DFT results

Compound & Space group & Case & Functional & Remark & Result \\
\hline
monoclinic HfO2 & P21/c & In on Hf's site next to Si on Hf's site, charge 0, spin 1/2, about C1 symmetry, nucleus: O with 1 O at 2.10 Å and 3 Hf at 2.10 to 2.16 Å, 2.1 Å from the atom with the most spin & DD-PBE0 on HSE06 geometries & a lower, rearranged state exists & isotropic part of the ¹⁷O hyperfine tensor -74.5 MHz; electron–nuclear dipolar coupling constant T for ¹⁷O (A∥ = A_iso + 2T) -75.4 MHz; oxygen-17 quadrupole coupling constant (QCC) -6.08 MHz; Voronoi spin population of the atom 0.455 electrons \\
corundum (Al₂O₃) & - & La(Al)–Cuᵢ pair, charge +3, spin 1, about C1 symmetry, nucleus: O with 4 Al at 1.89 to 2.16 Å and 1 Cu at 1.93 Å, 1.93 Å from the atom with the most spin & PBEsol on HSE06 geometries & - & isotropic part of the ¹⁷O hyperfine tensor -14.9 MHz; electron–nuclear dipolar coupling constant T for ¹⁷O (A∥ = A_iso + 2T) -13.5 MHz; oxygen-17 quadrupole coupling constant (QCC) -2.90 MHz; Voronoi spin population of the atom 0.151 electrons \\
baddeleyite (ZrO₂) & - & Fe(Zr), charge -2, spin 2, about C1 symmetry, nucleus: O with 2 Zr at 1.99 to 2.07 Å and 1 Fe at 2.11 Å, 2.11 Å from the atom with the most spin & r2SCAN on HSE06 geometries & in a test radical the isotropic part was over 25% off the all-electron value & isotropic part of the ¹⁷O hyperfine tensor -10.9 MHz; electron–nuclear dipolar coupling constant T for ¹⁷O (A∥ = A_iso + 2T) -1.53 MHz \\